Simulation summary

ordered HfSb$_{0.25}$As$_{0.25}$P$_{0.5}$ (P-6m2, no. 187), (11-20) slab, 9.3 Å thick film
functional: rev-vdW-DF2
N(E) within ~0.2 eV of E$_F$: 0.434 states/eV per atom

CaCu$_2$O$_3$ (Pmmn, no. 59)
functional: SevenNet-0 (machine-learned potential)
volume per atom: 12.7 Å³ per atom

La$_2$FeAlO$_6$ (I4/m, no. 87), (100) slab, 8.1 Å thick film
functional: PBEsol+DMFT
remark: not the ground state
calculated energy band gap: 3.21 eV

TiCu$_5$Au$_4$ (C2/m, no. 12)
functional: SG4
N(E) within ~0.4 eV of E$_F$: 0.400 states/eV per atom